DFT results

According to PBEsol, Si: silicon with 1 B and 2 Zn added, and 1 Si removed, in charge state +1, structure 047710 has an energy relative to the starting structure of -0.36 eV.